Compound  Symmetry  System  Method  Remark  Ionization potential [eV]
PbF3  Fm-3m  (001) facet, 13.5 Å film  r²SCAN+rVV10+SOC  -  8.36
HgSn2S3  I4/mmm  (100) facet, 7.9 Å film  HSE03+SOC  doubtful: this k-mesh is coarse for a metal  5.16
Pb2K2Ge2O7  P-3  (10-10) facet, 10.0 Å film  PBEsol  -  4.71
ordered Cd0.2Hg0.8S0.2Se0.8  I-4m2  (100) facet, 4.3 Å film  r2SCAN  -  5.65